* Si dangling bond with N_3 back-bonding and an added H, near the Si₃N₄-on-GaN(11̄00) interface, at a depth of 5.0 Å in amorphous Si₃N₄ from interface 2: HSE06 (remark: one site in one model; shallow levels aren't counted; a lower structure may be missing; a form with H as a separate proton is probably lower) defect charge q stable over the whole GaN bandgap 0.00 e
* interstitial H near the interface of SiO2 on GaN(1-100), 2.9 Å into the amorphous SiO2 from interface 2, bonded to 1 O at charge +1, bonded to 2 Ga at charge -1: TASK (remark: one site in one model; shallow levels aren't counted; its depth differs with its charge) defect charge q stable over the whole GaN bandgap 1 e
* Si at the Ga site near the interface of pseudomorphic Al₀.₂₅Ga₀.₇₅N on a GaN(0001) substrate, 4.2 Å into the Al0.25Ga0.75N from interface 1, the Ga face, (0001), of GaN against Al0.25Ga0.75N: HSE06 (remark: one site in one model; shallow levels aren't counted) defect charge q stable over the whole GaN bandgap 1 e